Simulation summary

reaction Ru(CH2CHCHCH2)(PhEt)(g) → Ru(s) + PhEt(g) + CH2CHCHCH2(g), PhEt: ethylbenzene / ωB97M-V with measured sublimation enthalpies (remark: this method missed its lab check) / change in enthalpy on reaction, ΔH, at 298 K -1.10 eV
gas-phase reaction AlH(CH3)Cl → Al(CH3)Cl + H / ωB97M-V//PBE0-D3(BJ) in PySCF (remark: not checked against measurements) / reaction enthalpy ΔrH at T = 298 K 357.5 kJ mol⁻¹
monoclinic ZrO2, carbon–vacancy complex (C(O)–V(O)), charge +1, spin 1/2, on the O site with 4 Zr at a mean 2.21 Å and the O site with 3 Zr at a mean 2.09 Å, about C1 symmetry, nucleus: Zr with 6 O at 2.07 to 2.24 Å and 1 C at 2.38 Å, 2.38 Å from the atom with the most spin / DD-PBE0 on HSE06 geometries (remark: this charge is never the stable one; the isotropic part is numerically unsure by about 3 MHz; the isotropic part lacks core polarization) / isotropic component of the ⁹¹Zr hyperfine tensor -51.9 MHz
a-GaZnO (Ga:Zn = 1:1), O atom (bonded to 2 Ga and 2 Zn; 3.28 Å from the defect) at interstitial H (charge -1; as a hydroxyl; nearest metals Ga at 2.4 Å, Ga at 2.5 Å, Zn at 2.5 Å, Ga at 2.7 Å and Ga at 2.9 Å) / HSE06 on r²SCAN geometries (remark: such values missed their lab check; a learned potential made the glass; metals trap two of the electrons, and in HSE06 such forms are almost never as stable as charge +1; includes a lasting rearrangement of the glass) / oxygen-17 quadrupolar coupling C_Q 4.74 MHz
one extra H2O molecule (intact or dissociated into two OH groups) in amorphous In-Ga-Zn-O (In:Ga:Zn = 3:1:1), at a site beside a void where it rests at charge 0 as two hydroxyls, with O bonded to In at 2.15 Å, In at 2.18 Å, Zn at 2.24 Å, and O bonded to In at 2.12 Å, In at 2.29 Å, Fermi level at the conduction band minimum, against water vapour / HISS (remark: a learned potential made the glass; not checked against measurements, and a related check on crystals missed; without dispersion; one site in one model) / formation energy in charge state 0 -1.37 eV
C segregated at the Σ9 (221)[1-10] symmetric tilt grain boundary in bcc Mo, most stable site, solute coverage of 1 atom per 0.89 nm² / r²SCAN / distance between the carbon solute and its closest molybdenum neighbor 2.08 Å / Bader charge on the C solute atom -1.54 e / Voronoi cell volume of the C solute 9.9 Å³
freestanding (011)-oriented Hf0.5Zr0.5O2 thin film 12 cation layers thick, cut from the ferroelectric orthorhombic Pca2_1 phase, c-axis polarization, plane-by-plane Hf/Zr alternation, 1×2 surface supercell, 1 extra O²⁻ on the positive surface and as many missing from the negative surface per 75 Å² / r²SCAN+rVV10 (remark: not checked against measurements) / in-plane surface stress τ in the direction of the 5.25 Å cell vector (positive in tension) -0.44 N/m / surface stress perpendicular to the 5.25 Å cell edge (tensile positive) 5.38 N/m / abs. shear surface stress (along the 5.25 Å cell axis) 0.26 N/m
wurtzite-phase AlN, (0001)-oriented film, -1% biaxial strain / LDA (remark: the same calculation in HSE06 missed its lab check) / computed Eg 4.63 eV
the reaction CNH* → NH* + C* on Si-terminated ZrSi2(021) (axes c < a < b) / harmonic transition-state theory on r²SCAN+rVV10//rev-vdW-DF2 (remark: the same calculation in rev-vdW-DF2 missed its lab check on barriers) / log10 k_fwd (s⁻¹) at 200 °C 3.6 / log10 k_fwd (s⁻¹) at 300 °C 5.3 / log10 k_fwd (s⁻¹) at 400 °C 6.5 / log10 of the reverse reaction rate per site in s⁻¹ at unit coverages and 300 °C -8.7
gas-phase reaction GeMe3(NEt2) → GeHMe3 + EtN=CHMe / r²SCAN-D4//PBE0-D3(BJ) (remark: not checked against measurements) / ΔH‡_298K for a single step 291.1 kJ mol⁻¹
a free-standing (001) film of 6 cation layers cut from monoclinic (P21/c) HfO2, with 1 HF taken up on each face per 26 Å² cell / one-shot HSE06 on r²SCAN+rVV10 orbitals and geometries (remark: this method missed its lab check; sensitive to the arrangement of H; the k-mesh can miss a band edge) / IE from the bulk valence band edge (two-face mean) 8.61 eV
diamond cubic Si in Fd-3m, S on Si's site next to a vacancy of Si, charge +1, spin 1/2, about Cs symmetry / PBEsol on HSE06 geometries / total sulfur spin population 0.01 electrons / total silicon spin population 0.99 electrons
polar o-phase (Pca21) HfO2 containing uncompensated O vacancies at a site concentration of 1.56%, Hf32O63 supercell in its lowest-energy orientation, clamped to the 0% biaxially strained (111) plane of the polar phase / r²SCAN (remark: not checked against measurements) / total energy difference with respect to the Pca2_1 ferroelectric film 0.0 meV per formula unit
amorphous InGaZnO4 cooled from the melt at 3 K/ps, Zn atom (with a share of the trapped electrons; neighbours O at 1.98, 1.99 and 2.05 Å; nearest metal Ga at 2.51 Å; 1.45 Å from the defect) at an O vacancy (charge 0; the missing O was bonded to 2 Ga and 1 Zn; nearest metals Ga at 1.4 Å, Zn at 1.4 Å, Ga at 2.1 Å, Zn at 3.5 Å and Zn at 3.6 Å) / r²SCAN (remark: such values missed their lab check; a learned potential made the glass) / ⁶⁷Zn quadrupolar coupling constant C_Q -11.7 MHz / quadrupolar asymmetry parameter ηQ 0.60
pseudomorphic Ru on Au(110), 3 monolayers / r²SCAN+rVV10 (remark: two layers have merged into one denser, buckled layer) / work function Φ 4.77 eV / minimum first-layer–substrate Au distance 2.76 Å / QTAIM (Bader) charge per atom of the first layer 0.22 e / unsigned Hirshfeld spin moment per atom in the outermost layer 0.32 Bohr magnetons / first moment of the top layer's d-projected DOS relative to EF -1.53 eV
amorphous indium gallium zinc oxide with an atomic ratio of In:Ga:Zn = 5:1:6, In atom (with a share of the trapped electrons; neighbours O at 2.10, 2.21, 2.26 and 2.60 Å; nearest metal In at 2.86 Å; 4.55 Å from the defect) at interstitial H (charge -1; as a hydroxyl; nearest metals Zn at 2.4 Å, Zn at 2.5 Å, In at 2.6 Å, In at 2.6 Å and In at 3.1 Å) / HSE06 on r²SCAN geometries (remark: such values missed their lab check, which had only other elements; a learned potential made the glass; it may ionize in a larger cell; metals trap two of the electrons, and in HSE06 such forms are almost never as stable as charge +1; includes a lasting rearrangement of the glass) / ¹¹⁵In quadrupolar coupling constant C_Q -347 MHz / quadrupolar asymmetry parameter ηQ 0.16